Simulation summary

With HSE06, we obtain for Rb<sub>2</sub>Te<sub>2</sub> [Pbam] a calculated bandgap of 1.63 eV.

Calculations on RbBrO<sub>3</sub> [R3m] with HSE06 yield a calculated bandgap of 5.40 eV.

Calculations on Rb2SnO2 [P-1] with HSE06 yield a calculated bandgap of 2.26 eV.

Calculations on Pd<sub>2</sub>Y<sub>3</sub> [R-3] with r²SCAN+rVV10 yield a calculated bandgap of 0.00 eV.